Computed values

PtS₂Cl₆ (No. 2), under 4 GPa by rev-vdW-DF2 -> theoretical E_gap 1.55 eV
SnGe (tin germanide) (No. 38), uniaxially strained by -1.5% along [100], zero transverse strain by r2SCAN -> average nearest-neighbor distance 2.720 Å, minimum distance from Sn to its nearest neighbors 2.744 Å, longest Sn bond length in the first coordination shell 3.509 Å
AlB2-type TaB2 (P6/mmm), -0.5% uniaxial strain along [0001] by HSE06 -> DOS within ~0.2 eV of EF 0.274 states/eV per atom, ⟨vF⟩ 10.56 10⁵ m/s
SrGeH₆ (No. 225) by PBEsol+D3(BJ)-ATM -> enthalpy of formation 0.07 eV atom⁻¹
ZrAs₂O₆F₂ (No. 164), under uniaxial strain of -2.4% in the [0001] direction by r2SCAN+D3(BJ) (remark: doubtful: it relaxed to a cell whose proportions differ from the given one's by over 8%) -> average volume per atom 14.3 Å³/atom
ZrOsCoGa intermetallic (No. 216) by LDA -> DOS within ~0.2 eV of EF 0.259 states/eV per atom, ⟨vF⟩ 2.612 10⁵ m/s
SbNO (I212121) by HSE06 -> a 5.353 Å, lattice constant b 5.830 Å, c-axis length 7.901 Å, density 4.088 g/cc, average nearest-neighbor distance 1.919 Å, minimum distance from N to its nearest neighbors 1.917 Å
BaSe (barium selenide) (No. 186) by DD-RSH-CAM -> theoretical direct gap Eg,dir 3.820 eV [experiment: BaSe (phase not stated): smallest direct gap 3.66 eV (2 K, at X)]
SrZrTeO₆ (No. 149), under 6 GPa by PBEsol -> electron band mass 0.54 m₀
Y₂PbSi (yttrium lead silicide) (No. 38) by MACE-MPA-0 (machine-learned potential) -> Hill shear modulus 40.73 GPa, Young's modulus E in the Hill approximation 101.4 GPa, Hill-averaged Poisson ratio 0.244, longitudinal acoustic velocity (polycrystalline average) 4.253 km s⁻¹, transverse wave speed cT in a polycrystalline solid 2.474 km s⁻¹, θD^el 276.7 K
LiBi (P63/mmc) by MS2 (remark: doubtful) -> DOS within ~0.2 eV of EF 0.389 states/eV per atom
BeCdPb₂As₄ (beryllium cadmium lead arsenide) (No. 82) by PET-OMAD-S (machine-learned potential) -> enthalpy of formation 0.07 eV atom⁻¹